{"compound": "the reaction HCOOH* → COOH* + H* on Rh(211) precovered with 1.7 hfac per nm²", "system": "1.78 nm² cell, hfac: hexafluoroacetylacetonate", "method": "rev-vdW-DF2", "remark": "this method missed its lab check on clean surfaces' barriers; the layer has a lower arrangement that the search missed; the search may have missed a lower arrangement of the layer; the saddle is mainly another motion than the bond's breaking", "forward barrier E_a,fwd, referenced to the adsorbed reactant [eV]": 0.48, "reverse barrier referenced to the products adsorbed separately [eV]": 1.14}
{"compound": "transition structure for forming Ti(CH2)Cl3 and H2O from Ti(CH3)Cl3 and OH by gas-phase abstraction", "system": "doublet-state reaction", "method": "ωB97X-D3(BJ)", "r_C–H (breaking bond) [Å]": 1.21, "bond order (Mayer) of the C–H bond undergoing cleavage": 0.64, "forming O–H bond length [Å]": 1.33, "Mayer bond order of the incipient O···H bond": 0.35}
{"compound": "monoclinic zirconia", "system": "substitutional Cd on the Zr site, charge -1, spin 1/2, about C1 symmetry, nucleus: O with 2 Zr at 1.99 to 2.06 Å and 1 Cd at 2.16 Å, 2.77 Å from the atom with the most spin", "method": "HSE", "remark": "this charge is never the stable one", "l = 1 component of the spin population in the atom's PAW sphere [electrons]": 0.033}
{"compound": "β-PbF2 (111) facet", "system": "ligand transfer F* + SiCl2(CH3)2 → Cl* + SiFCl(CH3)2, which hands Cl to a top Pb atom (originally bonded to 7 F), surface unit cell of 1.35 nm²", "method": "ωB97M-V//r2SCAN+rVV10", "remark": "not checked against measurements", "E(most strongly bound state found) − E(separated reactants) [eV]": -1.58}
{"compound": "gas-phase dissociative ionization e⁻ + Sn(dmae)2 → Sn(dmae) + dmae⁺ (rearranged) + 2 e⁻", "system": "dmae: 2-dimethylaminoethoxo", "method": "B2GP-PLYP-D3(BJ)//ωB97X-D3(BJ)", "remark": "not checked against measurements", "thermochemical threshold E_th(0 K) [eV]": 8.74}
{"compound": "single interstitial Ga atom in a-Hf41Si11N48", "system": "relaxed from the largest voids, site-averaged", "method": "RPBE on r2SCAN geometries", "remark": "not checked against measurements; a learned potential made the glass", "E_sol (ref. bulk Ga) [eV]": 1.10}
{"compound": "AsO3(C2H4NO2)²⁻ ion in water solution", "system": "distorted tetrahedral, singlet, ligand bound by 1 amine N; ligand, in any protonation state: glycinate", "method": "B3LYP-D4/C-PCM with no outer waters", "N–H bond length for the most positively charged H [Å]": 1.026, "ZPE correction [kJ mol⁻¹]": 205.9, "As coordination number": 4}
{"compound": "amorphous Ga2O3", "system": "Ga atom (bonded to 4 O; 3.87 Å from the defect) at interstitial H (charge -1; as H on metal; nearest metals Ga at 1.6 Å, Ga at 1.9 Å, Ga at 2.9 Å, Ga at 3.0 Å and Ga at 3.4 Å)", "method": "HSE06 on r2SCAN geometries", "remark": "such values missed their lab check; a learned potential made the glass; usually not the lowest form at this charge; includes a lasting rearrangement of the glass", "nuclear quadrupole coupling constant C_Q of ⁷¹Ga [MHz]": -14.8}
{"compound": "aluminum nitride (AlN)", "system": "substitutional Ge on the Al site next to interstitial H, charge -1, spin 1/2, about Cs symmetry, nucleus: Ge with 1 H at 1.66 Å and 3 N at 2.01 to 2.10 Å, part of the defect and with the most spin", "method": "r2SCAN on HSE06 geometries", "remark": "this charge is never the stable one; the isotropic part lacks core polarization", "isotropic hyperfine coupling A_iso of the ⁷³Ge nucleus [MHz]": -933, "anisotropic ⁷³Ge hyperfine coupling constant b (A∥ = a + 2b) [MHz]": -4.81}
{"compound": "carbon (C)", "space_group": "Fd-3m", "system": "Sb on a lattice site next to a C vacancy, lowest-energy state along the hop path", "method": "GGA-PBEsol", "remark": "depends on the cell's size; the same calculation in r2SCAN missed its lab check", "lowest of the three principal elastic dipole components, charge -1, Fermi level pinned to the VBM (positive = lattice dilation) [eV]": -2.4, "elastic dipole P_mid (intermediate eigenvalue, positive for outward expansion of the crystal), charge -1, E_F = VBM [eV]": 46.2, "P_max(q = -1, E_F = E_VBM), largest eigenvalue of the elastic dipole tensor (positive = expansion) [eV]": 46.2}
{"compound": "single Pd adatom on monolayer MoSe2", "method": "GGA-PBEsol", "remark": "the same calculation in r2SCAN+rVV10 missed its lab check on barriers", "E_d (hopping, easiest direction) [eV]": 0.489}
{"compound": "non-crystalline In-Ga oxide of metal composition In:Ga = 1:2", "system": "O atom (bonded to 1 In and 2 Ga; 3.44 Å from the defect) at interstitial H (charge +1; as a hydroxyl; nearest metals Ga at 2.4 Å, Ga at 2.5 Å, In at 2.5 Å, Ga at 2.6 Å and In at 2.8 Å)", "method": "HSE06 on r2SCAN geometries", "remark": "such values missed their lab check; a learned potential made the glass", "¹⁷O QCC (C_Q) [MHz]": -5.10}
{"compound": "a shorted capacitor of wurtzite Al0.67Sc0.33N (0001) between Mo(110) electrodes", "system": "8 cation planes thick, ordered alloy with zigzag chains of the rarer cation, bcc Mo strained to fit the film, single domain, with Ga in place of all the outermost cations at its top interface, polarized away from the top interface, planes counted from the interface that the polarization points away from", "method": "r2SCAN+rVV10", "remark": "not checked against measurements; an interface reacted", "cation ⟨q_Bader⟩ in cation layer 1 [e]": 1.29, "cation ⟨q_Bader⟩ in cation layer 2 [e]": 2.24, "cation ⟨q_Bader⟩ in cation layer 3 [e]": 2.24, "cation ⟨q_Bader⟩ in cation layer 4 [e]": 2.24, "cation ⟨q_Bader⟩ in cation layer 5 [e]": 2.24, "cation ⟨q_Bader⟩ in cation layer 6 [e]": 2.24}
{"compound": "vacant O site in amorphous In–Ga–Zn oxide (In:Ga:Zn = 10:1:1)", "method": "DD-PBE0 + transition-state theory with r2SCAN prefactors", "remark": "a learned potential made the glass; not checked against measurements", "standard deviation over samples of the activation energy of the defect's diffusivity at charge +2, 100 to 400 °C [eV]": 0.25}
{"compound": "pristine Mo(110)", "system": "band of the C-C stretch of CH3 bonded to C (one mode per cell) at the reacting site before the step Et* → CH2=CH2* + H* (earlier: Et is adsorbed alone), 1.1 nm² supercell", "method": "GGA-PBEsol", "remark": "such values missed their lab check in r2SCAN+rVV10", "harmonic vibrational frequency [cm^-1]": 972}
{"compound": "a-GeS2", "system": "one Ne atom", "method": "r2SCAN+rVV10", "remark": "not checked against measurements; a learned potential made the glass; in some cells the top is approximate, as no saddle converged, or a lower site may be missing, or the barrier is only a lower bound for its path", "median diffusion barrier over 5 cells (highest point on the lowest-barrier path through the glass, relative to the lowest-energy site) [eV]": 0.30, "zero-point-corrected migration barrier (maximum along the most favorable pathway through the glass, referenced to the deepest site, median of 5 simulation cells) [eV]": 0.31}
{"compound": "amorphous SiO2 with 4.1 OH per nm²", "system": "O atom (in C2H7O3Si; bonded to H and Si; donating an H bond to O) of the adsorbed product of the step O-Si(OMe)3* + H2O → O-Si(OH)(OMe)2* + MeOH (earlier: Si(OMe)4 binds at O-H and loses OMe as MeOH), coverage 0.69 per nm²", "method": "r2SCAN ΔSCF on r2SCAN+rVV10 geometries", "remark": "not checked against measurements; one small patch, and a learned potential made the glass; the surface is metastable, as it has a lower form; the product may have lower forms", "O 1s chemical shift referenced to the oxygen atom bonded to 2 H in the free H2O molecule [eV]": -1.90, "initial-state component of the O 1s binding energy shift with respect to O coordinated by 2 H atoms in gaseous H2O [eV]": 0.12, "O 1s BE shift due to final-state effects, referenced to O with 2 bonded H neighbors in H2O vapor [eV]": -2.02}
{"compound": "cubic boron nitride", "system": "substitutional Be on the B site next to a N vacancy defect, charge -1, spin 1/2, about Cs symmetry, nucleus: B with 3 N at 1.54 to 1.57 Å, with the most spin", "method": "r2SCAN on HSE06 geometries", "remark": "in a test radical the isotropic part was over 25% off the all-electron value", "¹¹B isotropic HFCC [MHz]": 334, "dipolar hyperfine coupling T of ¹¹B (A∥ = a_iso + 2T) [MHz]": 38.1}
{"compound": "the reaction Mo(cyclo[CCHCHCHCHCH])(C6H6)* → Mo(C6H6)* + cyclo[CCHCHCHCHCH]* on Si-terminated Mo5Si3(110)", "method": "harmonic transition-state theory on r2SCAN+rVV10//rev-vdW-DF2", "remark": "the same calculation in rev-vdW-DF2 missed its lab check on barriers", "log10 of the forward rate constant in s⁻¹ at 200 °C": 4.6, "log10 of the forward rate constant in s⁻¹ at 300 °C": 6.0, "log10 of the forward rate constant in s⁻¹ at 400 °C": 7.0, "log10 of the backward rate constant in site⁻¹ s⁻¹ at 300 °C and unit coverages": 0.0}
{"compound": "bilayer of H-MoSeTe (Se-Mo-Te from the bottom) on H-MoSeTe (Te-Mo-Se from the bottom) in AbA AcA stacking", "system": "bottom-up stacking notation, uppercase anions", "method": "DFT-LDA", "remark": "not checked against measurements", "energy measured from that of the AbA BaB registry [meV per unit cell]": 81.59, "d_int (distance between the layers' facing atomic planes) [Å]": 3.712}
{"compound": "titanium silicon carbide (Ti3SiC2)", "space_group": "P63/mmc", "system": "vacancy-mediated migration of Be, substituting for Si, as a complex with a vacant Si site", "method": "RPBE on r2SCAN geometries", "remark": "the same calculation in r2SCAN missed its lab check", "diffusion activation energy at constant vacancy concentration [eV]": 0.77}
{"compound": "aminated monoclinic HfO2(001), with 3.8 bridging NH2 and 3.8 bridging OH per nm²", "system": "O atom (bonded to C, and to Hf of the surface; accepting an H bond from O) of intact adsorbed acetylacetone (enol), coverage 0.95 per nm²", "method": "PBEsol ΔSCF on r2SCAN+rVV10 geometries", "remark": "not checked against measurements; the surface is metastable, as it has a lower form; at best metastable, as a reacted form is lower", "ΔBE(O 1s) relative to gas-phase acacH (O bonded to C) [eV]": -0.46}
{"compound": "bare Pt(111)", "system": "N atom (bonded to 2 C and Si, and to Pt of the surface; one of 2 alike) of intact adsorbed SiMe2(NMe2)2, coverage 0.94 per nm²", "method": "r2SCAN ΔSCF on r2SCAN+rVV10 geometries", "remark": "not checked against measurements", "work-function-corrected N 1s BE shift (adsorbate-free surface Φ added) relative to N bonded to 2 C and Si in gas-phase Me2Si(NMe2)2 [eV]": 1.47, "initial-state part of the N 1s shift (relative to N bonded to 2 C and Si in gaseous SiMe2(NMe2)2, after adding the adsorbate-free surface's work function) [eV]": 4.24, "final-state (screening) part of the N 1s shift (relative to N bonded to 2 C and Si in gaseous SiMe2(NMe2)2, after adding the adsorbate-free surface's work function) [eV]": -2.77}
{"compound": "bare TiN(100) surface", "system": "N atom (bonded to H and 2 C, and to Ti of the surface) of intact adsorbed HNEtMe, surface coverage 0.86 nm⁻²", "method": "r2SCAN ΔSCF on r2SCAN+rVV10 geometries", "remark": "its lab check passed, but had no case like this", "N 1s XPS shift due to initial-state effects, measured from the substrate's own peak [eV]": 1.93}